compound & system & method & remark & result \\
\hline
gas-phase protolysis SiI(CH$_{3}$)$_{2}$(N(CH$_{3}$)$_{2}$) + HI → SiI$_{2}$(CH$_{3}$)(N(CH$_{3}$)$_{2}$) + CH$_{4}$ & - & PW6B95-D3(BJ)//ωB97X-D3(BJ) & the same calculation in ωB97M-V missed its lab check on activation energies & enthalpy of activation at 298 K (singlet pathway, from separated reactants) 155.7 kJ/mol \\
gas-phase formation of Ti(CH$_{3}$O)$_{3}$Br and HBr from Ti(CH$_{3}$O)$_{2}$Br$_{2}$ and CH$_{3}$OH by protonolysis & - & PW6B95-D3(BJ)//ωB97X-D3(BJ) & the same calculation in ωB97M-V missed its lab check on activation energies; the saddle lies below the separated products & enthalpy of activation at 298 K (singlet pathway, from separated reactants) 6.8 kJ/mol \\
ligand redistribution SiH(CH$_{2}$CH$_{3}$)$_{2}$(CH$_{3}$)(g) + Zn(C$_{2}$H$_{5}$)$_{2}$(g) → SiH(CH$_{2}$CH$_{3}$)$_{3}$(g) + Zn(C$_{2}$H$_{5}$)(CH$_{3}$)(g) & - & r2SCAN-D4//ωB97X-D3(BJ) & not checked against measurements & enthalpy of activation at 298 K (singlet pathway, from separated reactants) 168.3 kJ/mol \\
gas-phase reaction between Sc(N(CH$_{3}$)$_{2}$)3 and Si$_{2}$H$_{6}$ that forms ScH(N(CH$_{3}$)$_{2}$)2 and CH$_{3}$N(CH$_{3}$)SiH$_{2}$SiH$_{3}$ & - & ωB97M-V//ωB97X-D3(BJ) & not checked against measurements; the saddle lies below the separated products & enthalpy of activation at 298 K (singlet pathway, from separated reactants) -20.7 kJ/mol \\
the gas-phase oxidative addition WCp2 + HBr → WHCp2Br & - & r2SCAN-D4//ωB97X-D3(BJ) & the same calculation in ωB97M-V missed its lab check on activation energies; strong spin-orbit coupling is left out & enthalpy of activation at 298 K (singlet pathway, from separated reactants) 20.4 kJ/mol \\
the gas-phase silylation VOCl3 + SiHCl3 → VO(SiCl3)Cl2 + HCl & - & PBE0-D3(BJ)//ωB97X-D3(BJ) & not checked against measurements & enthalpy of activation at 298 K (singlet pathway, from separated reactants) 152.6 kJ/mol \\
gas-phase formation of Ta(CH$_{3}$S)(CH$_{3}$)$_{3}$Cl and HCl from Ta(CH$_{3}$)$_{3}$Cl$_{2}$ and CH$_{3}$SH by protonolysis & - & PBE0-D3(BJ)//ωB97X-D3(BJ) & the same calculation in ωB97M-V missed its lab check on activation energies & enthalpy of activation at 298 K (singlet pathway, from separated reactants) 64.6 kJ/mol \\
gas-phase formation of GeClF$_{3}$ and HCl from GeCl$_{2}$F$_{2}$ and HF by protonolysis & - & CCSD(T)//ωB97X-D3(BJ) & the same calculation in ωB97M-V missed its lab check on activation energies; its basis overbinds saddles with such heavy atoms, so the barrier is probably too low & enthalpy of activation at 298 K (singlet pathway, from separated reactants) 105.8 kJ/mol \\
the gas-phase ligand exchange Ir(hfac)(CO)2 + SiH2Cl2 → IrCl(CO)2 + SiH2ClOC(CF3)(CHC(CF3)(O)) & hfac: hexafluoroacetylacetonate & ωB97M-V//ωB97X-D3(BJ) & not checked against measurements; the saddle lies below the separated products & enthalpy of activation at 298 K (singlet pathway, from separated reactants) 89.6 kJ/mol \\
the gas-phase abstraction Ti(CH3CH(CH3)O)4 + CH3 → Ti(CH3CH(CH2)O)(CH3CH(CH3)O)3 + CH4 & - & PBE0-D3(BJ)//ωB97X-D3(BJ) & the same calculation in ωB97M-V missed its lab check on activation energies & activation enthalpy at 298 K relative to the separated reactants on the doublet surface 36.0 kJ/mol \\
vapor-phase oxidative addition (OA) step Mo(CH$_{2}$CHCHCH$_{2}$)$_{2}$ + CH$_{4}$ → MoH(CH$_{2}$CHCHCH$_{2}$)$_{2}$(CH$_{3}$) & - & ωB97M-V//ωB97X-D3(BJ) & this method missed its lab check on activation energies & H(TS) − H(separated reactants) at 298 K on the triplet (S = 1) surface 105.3 kJ/mol \\
gas-phase reaction of the acetylacetonate complex Ir(acac)(CO)$_{2}$ with HBr to form IrBr(CO)$_{2}$ and enol acetylacetone & Hacac: acetylacetone (enol), acac: acetylacetonate & PBE0-D3(BJ)//ωB97X-D3(BJ) & the same calculation in ωB97M-V missed its lab check on activation energies; the saddle lies below the separated products & enthalpy of activation at 298 K (singlet pathway, from separated reactants) 52.5 kJ/mol \\